With harmonic transition-state theory on r2SCAN+rVV10//rev-vdW-DF2, we obtain for the reaction ring-C6* → chain-C6* on Si-terminated PtSi(011) (axes b < a < c) (chain-C6: a chain of bare carbon atoms, ring-C6: a ring of bare carbon atoms) (remark: the same calculation in rev-vdW-DF2 missed its lab check on barriers; the surface itself rearranges) a log₁₀ of the forward rate constant k_f (s⁻¹) at 200 °C of 9.7, a log₁₀ of the forward rate constant k_f (s⁻¹) at 300 °C of 10.3, a log₁₀ of the forward rate constant k_f (s⁻¹) at 400 °C of 10.8 and a base-10 logarithm of the reverse reaction rate constant in s⁻¹ at 300 °C of -1.9.

Calculations on the gas-phase dissociation In(vinyl) → In + C2H3 with ωB97M-V//ωB97X-D3(BJ) (remark: not checked against measurements) yield a bond cleavage energy at 0 K of 2.58 eV.

Calculations on the C_{O}–C_{O} complex in ordered Hf₀.₅Zr₀.₅O₂ [Pc] (polar orthorhombic phase, Hf and Zr in alternate (001) planes, charge 0, at a 4-fold site of O, C1 symmetry, local vibrational mode: the only one, mainly a stretch of C-C) with RPBE at r2SCAN's lattice (remark: its lab check passed, but had no case like this) yield a harmonic vibrational wavenumber of 1378 cm-1.

Calculations on a single Sn adatom on Ag(111) with PBEsol (remark: the same calculation in r2SCAN+rVV10 missed its lab check on barriers) yield an E_d (hopping, easiest direction) of 0.068 eV.

With ωB97X-D3(BJ), we obtain for the exchange reaction GaF₃(g) + Al(CH₃)₃(g) → Ga(CH₃)F₂(g) + Al(CH₃)₂F(g) a r_Ga–C (new bond in product 1) of 1.93 angstrom, a MBO(Ga–C) for the new bond in the first product of 1.11, a Hirshfeld charge of Ga in the first product of 0.69 e, a r_Al–F (new bond in product 2) of 1.67 angstrom, a MBO(Al–F) for the new bond in the second product of 1.06 and a q(Al) (Hirshfeld, second product) of 0.65 e.

Calculations on a surface Si atom (bonded to 2 Si and 4 Ti, and to B of the adsorbate; level with the adsorbate-free surface's top heavy atom) beside intact adsorbed BF3 on bare C54-TiSi2(001) (coverage 0.64 per nm²) with r2SCAN+rVV10 (remark: the thin slab distorts; the surface is metastable, as it has a lower form) yield a shortest Si-Si bond distance of 2.51 angstrom, a d_max(Si–Si) of 2.52 angstrom, a shortest Si–Ti bond length of 2.60 angstrom, a maximum Si–Ti bond length of 2.85 angstrom and a Si–B bond length to the adsorbate of 2.06 angstrom.

With scalar-relativistic LDA, we obtain for an isolated pair of neutral Pd and Cs atoms (lowest electronic state found, relative to the separate atoms) (remark: not checked against measurements) an interatomic potential at 2.4 Å of -2.417 eV.

With PBEsol + Boltzmann transport with electron-phonon scattering, we obtain for HgIn [R-3m] (remark: the same calculation in r2SCAN missed its lab check) an a-axis phonon-limited resistivity at 295 K of 15.7 μΩ cm, a ρ_c(295 K), phonon-limited of 13.5 μΩ cm, a phonon-limited ρ (295 K, from direction-averaged σ) of 14.9 μΩ cm and a carrier mean free path of the electrons at 295 K, as the ρλ product over the electron-phonon resistivity of 5.50 nm.

With HSE06 + Boltzmann transport with a constant mean free path, we obtain for La5Ru2 [C2/c] (r2SCAN structure, axes b < c < a) (remark: not checked against measurements) an orbital contribution to the transverse MR ratio (3-axis avg., B·λ = 100 T·nm) of 6.0 %, an orbital contribution to the transverse MR ratio (3-axis avg., B·λ = 1000 T·nm) of 120 %, an orbital Δρ_∥/ρ_0 averaged over three axes at Bℓ = 100 T·nm of 3.2 % and an orbital Δρ_∥/ρ_0 averaged over three axes at Bℓ = 1000 T·nm of 44 %.

With LAK on r2SCAN geometries, we obtain for an O atom (neighbours Ga at 1.85 Å (which has 3 O), Ga at 1.85 Å (4 O), Zn at 2.00 Å (4 O); 2.86 Å from the defect) at an O vacancy (charge +1; the missing O was bonded to 1 In, 2 Ga and 1 Zn; nearest metals Ga at 1.8 Å, Zn at 2.3 Å, Ga at 2.4 Å, In at 2.5 Å and Ga at 3.6 Å) in a-In–Ga–Zn–O with cation ratio In:Ga:Zn = 1:2:1 (remark: not checked against measurements; a learned potential made the glass; this form is never the stable one in HSE06) a ¹⁷O isotropic hyperfine coupling constant of -49.6 MHz, an oxygen-17 principal hyperfine parameter A of smallest magnitude of -36.9 MHz, an intermediate-magnitude ¹⁷O A-tensor principal component of -37.1 MHz and a ¹⁷O hyperfine principal value (largest in magnitude) of -74.8 MHz.

Calculations on a Nᵢ center in β-trisilicon tetranitride (spin-polarized, total moment 1 μB at charge state -2 and 0 μB at charge state -3, not the lowest-energy structure but a metastable one at charge state -3) with HSE06 (remark: one charge is never the lowest (negative U); such barriers missed their lab check, and real ones can be far lower) yield a classical activation energy for electron capture at charge -2, from the CC diagram of 0.02 eV, an E_b (Marcus), electron capture, q = -2 of 0.04 eV and an E_b (Marcus), hole capture, q = -3 of 1.32 eV.

Calculations on a Ga atom (neighbours O at 1.84, 1.87, 1.88 and 1.88 Å; nearest metal Ga at 3.23 Å; 4.31 Å from the defect) at an O vacancy holding one H (charge 0; as H on metal; the missing O was bonded to 2 In and 2 Ga; nearest metals In at 1.7 Å, Zn at 1.8 Å, Ga at 2.2 Å, Ga at 3.2 Å and Ga at 3.6 Å) in amorphous In-Ga-Zn oxide (In:Ga:Zn = 2:3:1) with HSE06 on r2SCAN geometries (remark: not checked against measurements; a learned potential made the glass; it may ionize in a larger cell; this method's Ga and In couplings were 30 to 70% too small in two measured radicals; the isotropic part lacks core polarization; this form is never the stable one in HSE06) yield an isotropic ⁶⁹Ga hyperfine interaction A_iso of 97.0 MHz, a smallest-magnitude ⁶⁹Ga A-tensor principal value of 94.0 MHz, a principal ⁶⁹Ga HFCC (middle in magnitude) of 94.0 MHz and a largest-magnitude principal value of the ⁶⁹Ga hyperfine tensor of 103 MHz.

Calculations on an extra O atom in amorphous TiN (mean over cells) with r²SCAN (remark: not checked against measurements; a most stable site has a host atom moved to another place, and a lower one may have been missed; leaves out a cell with no converged saddle; a learned potential made the glass) yield a zero-point correction to the activation energy of diffusion of 0.01 eV.

Calculations on B on C's site in 4H-SiC [P63mc] (on the 2a site with 4 Si neighbours at a mean 1.89 Å, with the pure elements as reservoirs) with rev-vdW-DF2 with HSE06 band edges (remark: not checked against measurements) yield a formation energy ΔE_f with the Fermi level at the center of the bandgap of 1.66 eV and a favoured charge state with the Fermi energy at the middle of the band gap of -1 e.

Calculations on isolated Ir atom on defective free-standing ML GaS (one V_S, upper face) with r2SCAN+rVV10 (remark: this method missed its lab check; the highest hop lies on one face, not in the crossing) yield a relative energy of the permeation transition state (reference: isolated atom) of -1.67 eV, an E_f of the penetration transition state (μ_Ir = bulk Ir) of 5.92 eV and a transition-state energy for passing through the sheet, relative to an adatom on the pristine sheet of 1.60 eV.

Calculations on a Pd_{In} center in cubic diindium trioxide (most favourable atomic arrangement for each defect charge) with HSE06 (remark: not checked against measurements) yield an algebraically smallest eigenvalue of P_ij, the elastic dipole tensor, in the +1 charge state with E_F at the valence-band edge (positive if the crystal expands) of -7.7 eV, a P_2 (principal elastic dipole components ordered P_1 ≤ P_2 ≤ P_3, positive = expansive), q = +1, E_F = E_VBM of -7.7 eV and a largest principal value of the elastic dipole tensor in charge state +1 with the Fermi level at the VBM (positive for lattice expansion) of -5.9 eV.

Calculations on Ti-doped polar orthorhombic ZrO₂ (Pca2₁) with Ti on 3.12% of cation sites (zero pressure, one Zr₃₁TiO₆₄ SQS) with PBEsol yield a mean static k value at fixed strain of 27.7, an ε_aa(0) at fixed strain, a being the long axis of 23.6, a b-axis static k value at fixed strain of 30.5 and an ε_33^S (static, polar axis c) of 29.0.

Calculations on rupture of the silicon–carbon bond of the low-k organosilicate model compound SiF₃-CH₃ by the F⁻ anion in an aqueous medium (no further explicit waters, etchant at 1 mol/L, associative path) with ωB97M-V/C-PCM//B3LYP-D4 (remark: this method missed its lab check; with so few waters the separated reactants lie too high, so the etchant seems too reactive) yield a ΔG(separated reactants → reactant complex) at 25 °C of 14.8 kJ mol⁻¹ and a free energy of the adduct intermediate relative to the isolated reactants at 25 °C of -85.2 kJ mol⁻¹.

With a collision-limit estimate on ωB97M(2)//PBE0-D3(BJ), we obtain for the gas-phase reaction YCp3(CO) → YCp3 + CO (remark: not checked against measurements) a log10 of the upper limit to the high-pressure-limit rate constant (s⁻¹) at 200 °C of 12.6.

Calculations on *RuH(PF₃)₂ → *Ru(PF₃)₂ + *H over Ru(0001) with RPBE//rev-vdW-DF2 (remark: this method puts whole depositions too far uphill; a bond is so stretched that an adsorbate may be little more than its pieces; a ligand is bound by another atom than usual) yield a surface reaction energy ΔE, each adsorbate in its own cell of -0.06 eV.

With r2SCAN+rVV10, we obtain for polar o-phase (Pca21) HfO₂ containing uncompensated O vacancies at a site concentration of 1.56% (Hf₃₂O₆₃ cell, single-domain (001) film at +2% equibiaxial strain, index 1 for the long axis and 3 for the direction of polarization with respect to fluorite) (remark: not checked against measurements) an elastic constant C44 of 93 GPa, an elastic constant C55 of 82 GPa and an elastic constant C66 of 119 GPa.

Calculations on the removal of one surface atom as SiH(g) on Si(100)-(2×1), with one OH and one H on each dimer, and every OH on the same side of the row (1.18 nm² cell) with r2SCAN+rVV10 (remark: not checked against measurements; an upper bound) yield an energy of removal at the most favourable site found, using surface ligands where any are needed of 6.89 eV.

With LAK on r2SCAN geometries, we obtain for an In atom (bonded to 5 O at 2.06 to 2.53 Å) in amorphous In-Ga-Zn oxide (In:Ga:Zn = 5:1:3) (defect-free, quenched sample 2) (remark: such values missed their lab check, which had only other elements; a learned potential made the glass) a ¹¹⁵In quadrupole coupling C_Q (eQV_zz/h) of 276 MHz.

Calculations on an O atom (bonded to 1 In and 2 Ga at 1.83 to 2.25 Å) in InGaZnO₄ in a low-density amorphous state at 5.53 g/cm³ (melt-quench model no. 5, without defects) with r²SCAN (remark: such values missed their lab check; a learned potential made the glass) yield a ¹⁷O quadrupole coupling C_Q (eQV_zz/h) of 5.09 MHz and a quadrupolar asymmetry of 0.82.